Simulation summary

Co2FeAl (#65) by DFT-LDA → net magnetization 1.25 Bohr magnetons per atom [experiment: Co2FeAl (Fm-3m): saturation moment per atom 1.38 μB (at 4.2 or 5 K)]
iron orthotantalate (#14) by HSE06 hybrid DFT (remark: not the ground state) → net magnetization 0.83 Bohr magnetons per atom